Within r2SCAN molecular dynamics, the recoil ejection of Br from the surface of initially bare Si(100), with buckled dimers (p(2×2)), then modified (added HBr: 5.1 per nm²) (kick along the outward normal to the Br atom, which has 1 Br-Si bond to the surface and is outermost, 1.18 nm² cell at 0 K, one trajectory after a recoil of 5.062 eV) is found to have an outward normal displacement of Br at t = 16.19 fs of 0.54 Å, an outward normal displacement of Br at t = 33.79 fs of 1.06 Å, an outward normal displacement of Br at t = 53.59 fs of 1.54 Å, an outward normal displacement of Br at t = 79.99 fs of 2.04 Å and an outward normal displacement of Br at t = 112.99 fs of 2.52 Å.